Calculated properties

[HSE] Sn2PtSrSi [I4mm, #107]: calculated band gap = 0.0 eV
[HSE] Cr2ScRbO8 [C2/m, #12]: calculated band gap = 3.8 eV
[HSE] Au2RhLa [C2/c, #15]: calculated band gap = 0.0 eV
[HSE] VTiCa2O6 [P21/c, #14]: calculated band gap = 2.1 eV